r2SCAN+rVV10 gives ZnPdTi6 (F4_132, No. 210) a shear modulus of 54 GPa and a Young's modulus of 143 GPa. r2SCAN+rVV10 gives Be4CdTe5 (C2, No. 5) a density of 5.33 g/cm³, an energy above competing phases of 27 meV/atom and a cohesive energy of 3.38 eV/atom. DFT (r2SCAN) gives Be8CaN6 (I4/mmm, No. 139) a volume of 8.6 Å³/atom. G0W0 from r2SCAN predicts that calcite-type AlBO3 has a calculated band gap by G0W0 of 9.46 eV. DFT (r2SCAN) gives Al3Ni2Sr (Cmcm, No. 63) a formation energy of -0.52 eV/atom. DFT (r2SCAN) gives a (112)-oriented MnCuSe2 surface (I-42d, No. 122) a surface energy of 0.42 J/m2. DFT (r2SCAN) gives CoSe2 (Pbcn, No. 60) a bulk modulus of 102 GPa. G0W0 from r2SCAN (with r2SCAN's spin-orbit coupling added) predicts that calcite-type InBO3 (R-3c) has a calculated least direct gap by G0W0 with spin-orbit coupling of 6.05 eV and a calculated excess of the least direct gap over the band gap by G0W0 with spin-orbit coupling of 0.48 eV. hybrid DFT (HSE06) predicts that Sr3LuB3O9 (R-3, No. 148) has a volume of 12.9 Å³/atom. DFT (r2SCAN) predicts that V7LiO16 (P2_1/m, No. 11) has a formation energy of -2.56 eV/atom. DFT (r2SCAN) predicts that TbFe4P12 (Im-3) has a shear modulus of 128 GPa and a Young's modulus of 305 GPa. DFT (r2SCAN) gives Al5Ir3Li4 (Imm2, No. 44) a bulk modulus of 125 GPa. DD-RSH-CAM with spin-orbit coupling gives Cd2HgF6 (Immm, No. 71) a calculated band gap of 6.74 eV. DFT (r2SCAN) predicts that a (10-16)-oriented Ti2Sc3B4N3 surface (P6_3mc, No. 186) has a surface energy of 2.66 J/m2. DFT (r2SCAN) predicts that Hg2Be8Po7Te3 (P1, No. 1) has a magnetic moment of 0.00 μB/atom. DFT (r2SCAN) gives Cr5Mn2SbO12 (P-3m1, No. 164) a largest atomic moment of 3.92 μB, a magnetisation of 0.00 T and a lead of parallel spins over the best other order of -42 meV per magnetic atom. DFT (r2SCAN) predicts that NbIrSi2 (Pbam) has a magnetic moment of 0.00 μB/atom. r2SCAN+rVV10 predicts that AlGa2S4 (P-3m1, No. 164) has a magnetic moment of 0.00 μB/atom. DFT (r2SCAN) gives SiO2 (R-3, No. 148) a bulk modulus of 21 GPa. As measured, SiO2 (amorphous, fused quartz) has a bulk modulus of 36.5 GPa (approximate). r2SCAN+rVV10 gives ScNb3Si4Se4 (P4mm) a volume of 18.5 Å³/atom. DFT (r2SCAN) gives a (11-1)-oriented In15PbSe8S16 surface (Pm, No. 6) (remark: perhaps lowered by a distortion) a surface energy of 0.36 J/m2. DFT (r2SCAN) predicts that MoAs2Se (P-1, No. 2) has a formation energy of -0.35 eV/atom. r2SCAN+rVV10 predicts that KNaSr2Ir6Si6 (P4mm) has a density of 8.52 g/cm³, an energy above competing phases of 26 meV/atom, a cohesive energy of 5.79 eV/atom and a states at Fermi level of 0.22 per eV per atom. the study of doping limits (r2SCAN, against HSE06's band edges) predicts that GaCuSi2O6 (C2/c, No. 15) has a n-type doping limit below the conduction-band bottom of 2.67 eV. r2SCAN+rVV10 gives a (111)-oriented ReCsO4 surface (Pbcn, No. 60) (remark: perhaps lowered by a distortion) a surface energy of 0.16 J/m2. DFT (r2SCAN) predicts that Ag2KSbS4 (I-42m, No. 121) has a density of 4.13 g/cm³, an energy above competing phases of -1 meV/atom and a cohesive energy of 3.11 eV/atom. DFT (r2SCAN) predicts that GaTaNa10P6 (P2_1/c, No. 14) has a magnetic moment of 0.00 μB/atom. r2SCAN+rVV10 gives Li29MgZnO(CN2)15(NH2) (Cm, No. 8) a bulk modulus of 51 GPa. DFT (r2SCAN) gives CaSrLi3PN4 (P2_1, No. 4) a volume of 12.2 Å³/atom. DFT (r2SCAN) predicts that HfZn3 (Pm-3m) has a density of 9.74 g/cm³, an energy above competing phases of 26 meV/atom, a cohesive energy of 2.91 eV/atom and a states at Fermi level of 0.57 per eV per atom. r2SCAN+rVV10 gives AcN (Fm-3m, No. 225) a formation energy of -1.35 eV/atom. r2SCAN+rVV10 gives ordered SnTe0.5Se0.5 (R-3m, No. 166) a formation energy of -0.35 eV/atom.